DFT results

| Compound | Case | Functional | Remark | Surface-normal component of the infrared intensity per cell [km/mol] |
|---|---|---|---|---|
| Q³ α-cristobalite SiO2(101) surface (4.9 SiOH nm⁻²) | band of the O-H stretch of OH bonded to Zr (the 2nd highest in wavenumber of 3 such; one mode per cell) at the reacting site before the step Zr-O-H* + HfCl4 → Zr-O-HfCl3* + HCl (earlier: ZrCl4 binds at O-H and loses Cl as HCl, then H2O replaces the grafted group's Cl with OH, releasing HCl (three times)), 1.6 nm² per periodic cell | DFT-PBEsol | not checked against measurements | 0.5 |